Q: What does PBE give for a sheet of Mn2PAsS6?
A: The largest spin moment on one atom is 2.027 μB.

Q: What does PBE give for sodium neodymium sulfide (NaNdS2) (R-3m) (biaxial ε_∥ = +1%, (0001) plane)?
A: The largest spin moment on one atom is 3.022 μB, the energy relative to the unstrained cell is 1.478 meV/atom and the mean in-plane stress, positive in tension is 0.958 GPa.

Task: estimate the PBE+U result for RbFeAsO4 (Pna21).
Answer: largest spin moment on one atom 3.720 μB

Task: estimate the PBE+U result for potassium magnesium chromium fluoride (K2MgCrF7) (Imma).
Answer: largest spin moment on one atom 2.910 μB

Q: What does PBE+U give for lithium nickel aluminum oxide (Li4Ni3AlO8) (R-3m)?
A: The largest spin moment on one atom is 1.420 μB.

Q: What does LDA give for ordered MnS0.5Se0.5 (P-6m2) (uniaxial [1-100] strain of +2%)?
A: The largest spin moment on one atom is 3.419 μB.

Q: What does HSE06 give for magnesium nickel oxide (MgNiO2) (P3m1)?
A: The largest spin moment on one atom is 1.725 μB.

Q: What does HSE03 give for a sheet of PbMnCl2I2 (+4.8% in-plane biaxial strain)?
A: The largest spin moment on one atom is 4.568 μB.

Task: estimate the PBE result for gold aluminum chromium sulfide (AuAlCr4S8) (F-43m).
Answer: largest spin moment on one atom 2.910 μB

Q: What does PBE give for the Mg-Mn-Ga-Sn compound MgMn6Ga2Sn4 (P6/mmm)?
A: The largest spin moment on one atom is 2.530 μB.

Task: estimate the r2SCAN result for barium cobalt molybdenum oxide (Ba4CoMoO8) (Cmmm).
Answer: largest spin moment on one atom 2.690 μB

Q: What does WC give for KRb3Ni2O4 (Amm2) (-2.4% biaxial strain in the (001) plane)?
A: The largest spin moment on one atom is 1.187 μB.